Simulation summary

With PET-MAD-S 1.6+D3(BJ) (machine-learned potential), we obtain for CdThBr6 (C2/m) a G_VRH of 10.89 GPa, a Hill Young's modulus EH of 27.06 GPa and a Voigt-Reuss-Hill Poisson ratio ν_VRH of 0.243.